Ta2Si2CGe3 (space group Cmm2); DFT (LDA) (remark: doubtful: it includes the strain energy of another functional's geometry); formation energy 0.31 eV per atom
SrVAsO6 (space group P312); DFT-HSE06; volume per atom 12.6 Å^3/atom
mercury zinc telluride HgZn₅Te₆ (space group P3m1, trigonal); DFT-PBEsol; formation energy -0.34 eV per atom
BaZnAsF (space group P4/nmm, tetragonal); DFT-PBEsol; volume per atom 20.7 Å^3/atom
WAl (space group I41/amd); BEEF-vdW; mean density of states in a window of roughly ±0.2 eV centred on E_F 0.453 states/eV per atom
Ni-Cu-In compound Ni₅CuIn₄ (space group P4/mmm, tetragonal); vdW-DF-cx; mean density of states in a window of roughly ±0.2 eV centred on E_F 0.498 states/eV per atom
Nb-W-Co compound NbW₄Co₅ (space group P4/mmm, tetragonal); PET-OMat-S (machine-learned potential) (remark: without LO-TO splitting); highest-frequency Γ mode without LO–TO splitting 223 cm^-1
layered perovskite Sr₂MoO₄, +1.2% [110]/[001] shear strain; DFT-r2SCAN; mean density of states in a window of roughly ±0.2 eV centred on E_F 0.336 states/eV per atom; E_strained − E_unstrained 0.404 meV per atom; tangential stress 0.765 GPa
Pt-Pd compound Pt₄Pd₅ (space group I4/mmm, tetragonal), under an applied pressure of 4 GPa; DFT-PBEsol; mean density of states in a window of roughly ±0.2 eV centred on E_F 1.319 states/eV per atom
MgBeGe₂P₄ (space group I4̄, tetragonal); PBEsol0 (remark: doubtful: the k-points may have missed a band edge, or a crossing of bands); calculated bandgap 2.52 eV
ilmenite-type lithium metaniobate; HSE06+BSE; exciton binding energy (lowest direct state) 1.007 eV; lowest optically allowed excitonic transition energy 4.625 eV; BSE refractive index at 589 nm 2.198; vs experiment: LiNbO3 (R3c): refractive index = 2.21 (at 1550 nm)
lanthanum yttrium silver oxide LaY₃Ag₄O₄ (space group I4mm, tetragonal), (100) biaxial strain, ε_∥ = +2%, ε_⊥ = 0; AM05; mean density of states in a window of roughly ±0.4 eV centred on E_F 0.260 states/eV per atom
titanium bismuth aluminum oxide TiBi₂AlO₆ (space group R3, rhombohedral); rev-vdW-DF2+U (remark: doubtful: a missing or small moment may come from starting with too little spin, or none); mean density of states in a window of roughly ±0.2 eV centred on E_F 0.271 states/eV per atom
ZrNbSiGe (space group Pmmm), +1% biaxial strain in the (100) plane; DFT-r2SCAN; mean density of states in a window of roughly ±0.2 eV centred on E_F 0.535 states/eV per atom; mean Fermi velocity ⟨v_F⟩ 5.647 10⁵ m/s; E_strained − E_unstrained 2.070 meV per atom; average of the two in-plane principal stresses (tension taken as positive) 2.002 GPa
calcium indium strontium chloride CaIn₂SrCl₆ (space group R3, rhombohedral); DFT-PBEsol; effective mass of electrons 0.84 m_e
Cs₄Ag₂PAs (space group Amm2, orthorhombic), (100)-plane biaxial strain: +1.6%; DFT-PBEsol; volume per atom 34.8 Å^3/atom